Computed values

Q: What does r²SCAN give for the (133) B₉CaCrNa₂P₁₅Re₂ surface (Cm) (no spin) (remark: may be polar)?
A: The surface energy γ is 1.68 J m⁻².

Task: estimate the r²SCAN result for In₂N₄SnZn (Pmn2₁).
Answer: ε∞ (r2SCAN) 8.63

Q: What does r²SCAN give for La₇Pt₃ (P6₃mc)?
A: The modulus of elasticity in shear is 14 GPa and the elastic modulus is 39 GPa.

Q: What does HSE06 give for Ca4LaBiTa2O12 (P21)?
A: The theoretical band gap is 5.06 eV.